orthorhombic CeRhZn in #62 was studied in r2SCAN (remark: the magnetic order is undecided), where its highest magnetic moment on any atom equals 0.71 μ_B, its volume magnetization μ_0M equals 0.16 T, its absolute DOS spin polarization at E_F equals 57 % and its ferromagnetic stabilization energy relative to the lowest competing magnetic order equals 2 meV per magnetic atom.
Within r2SCAN+U, cubic LiMoO2 in #227 is found to have an E_form of -2.1 eV/atom.
monoclinic Th2NbVS6 in #14 was studied in r2SCAN, where its E_form equals -1.8 eV/atom.
NbF4 in C2/m was studied in r2SCAN+rVV10, where its density equals 4.32 g/cm³ and its atomization energy per atom equals 5.20 eV/atom. Experiment gives NbF4 (I4/mmm) a density of 4.01 g/cm³ (powder, directly observed density).